Simulation summary

## PdIrBaGe2 [#119], 193Ir Mössbauer parameters
DFT (r2SCAN) results
isomer shift against Ir metal (Ir): -0.20 mm/s

## LaNiCuGaSn [P4/nmm]
DFT (r2SCAN) results
elastic constant (C11): 165 GPa
elastic constant (C12): 39.0 GPa
elastic constant (C13): 86.4 GPa
elastic constant (C33): 122 GPa
elastic constant (C44): 29.5 GPa
elastic constant (C66): 26.8 GPa

## PtCr3V4 [#123]
DFT (r2SCAN) results
unscreened plasma energy of free electrons: 3.26 eV
least unscreened plasma energy over polarisations: 3.19 eV
lowest plasmon: 14.17 eV
sunlight absorbed by an opaque piece: 41 %
daylight through a 10 nm film: 14 %
width of hyperbolic range: 0.00 eV

## Al2Pd3Eu [#191]
DFT (r2SCAN) results
resistivity times mean free path along worst axis: 33.4 ×10⁻¹⁶ Ω m²
spin polarisation of current: -23 %

## RhPt2Cu5 [I4/mmm]
DFT (r2SCAN) results
states at the Fermi level: 0.81 per eV per atom

## BiNiZr [#51]
r2SCAN+rVV10 results
states at Fermi level with spin-orbit coupling: 0.51 per eV per atom

## SrMgPt2Ga [I-4m2]
DFT (r2SCAN) results
states at the Fermi level: 0.40 per eV per atom

## Bi2PtCa6 [#189]
r2SCAN+rVV10 results
volume: 30.2 Å³/atom